When the P adatom on the (111) surface of copper (Fm-3m) (unreconstructed vicinal (557), step type: A (close-packed, square microfacet), terrace width: 12.4 Å, coverage: 1 P/7.6 Å of step) is calculated with RPBE on rescaled PBEsol geometries (remark: the same calculation in r2SCAN+rVV10 missed its lab check), the binding energy to the step (from its best terrace site to its best step site, positive if it gathers at steps) is 0.78 eV, the change in the step energy per length (on moving the P from the terrace to the step) is -100 meV/Å, the log10 of the ratio of its best step site's occupancy to its best terrace site's (dilute Boltzmann estimate at 25 °C) is 13.2, the log10 of the ratio of its best step site's occupancy to its best terrace site's (dilute Boltzmann estimate at 200 °C) is 8.3 and the log10 of the ratio of its best step site's occupancy to its best terrace site's (dilute Boltzmann estimate at 400 °C) is 5.8.

We ran PBEsol on rescaled r2SCAN geometries on a single F atom inserted into amorphous Ru37Ta37N26 (single supercell, highest saddle of the minimax percolating path, d(Ta) = 2.09, 2.17 Å, d(N) = 2.40 Å, ZPE-uncorrected) (remark: not checked against measurements; for H in metallic glasses such barriers are mostly above the measured ones; a learned potential made the glass) and found that its activation energy of permeation (per atom, from F2 gas) is -1.18 eV and its activation energy of diffusion is 2.78 eV.

When an ordered monolayer of the phosphonic acid C7H9O3P (R-PO(OH)2 → RPO3H* + H*, R = benzyl, H* on a surface anion) on bare (0001)-oriented α-Al2O3 substrate (5.11 molecules/nm², 2 per cell) is calculated with BEEF-vdW on rev-vdW-DF2 geometries (remark: not checked against measurements; protons moved, so the layer isn't quite the equation's product; the molecules pull a cation off the surface, and may etch it), the reaction energy per molecule (from the uncoated surface and the gas, negative if favourable) is -2.56 eV.

When the band of the O-H stretch of weakly hydrogen-bonded OH bonded to Si (the lower in wavenumber of 2 such; 3 modes per cell) at the reacting site before the step O-H* + Hf(OiPr)4 → O-Hf(OiPr)3* + iPrOH on Q³ α-cristobalite SiO2(101) surface (4.9 SiOH nm⁻²) (A_cell = 1.6 nm²) is calculated with r2SCAN+rVV10 (remark: not checked against measurements), the infrared intensity (per cell, field normal to the surface) is 53 km/mol.